Calculated properties

Sc3SeBr4Cl3 [P3m1] by HSE06 => calculated bandgap energy 3.67 eV
SrYNi2Ge4 (strontium yttrium nickel germanide) [Amm2, orthorhombic] by r²SCAN => calculated bandgap energy 0.00 eV
YAuTe2 (yttrium gold telluride) [Ima2, orthorhombic] by HSE06 => calculated bandgap energy 0.49 eV
Bi3Ga5O12 (bismuth gallium oxide) [Ia-3d, cubic] by HSE06 => calculated bandgap energy 4.41 eV
C14H11EuN2O11 [P-1] by HSE06 => calculated bandgap energy 2.87 eV
Ca2Y3Si3O13 [P63/m, hexagonal] by HSE06 => calculated bandgap energy 1.47 eV
Ag2MnFe2(PO4)3 [C2/c, monoclinic] by HSE06 => calculated bandgap energy 1.11 eV
CaAg2GaF8 (calcium silver gallium fluoride) [P2/m, monoclinic] by HSE06 => calculated bandgap energy 0.94 eV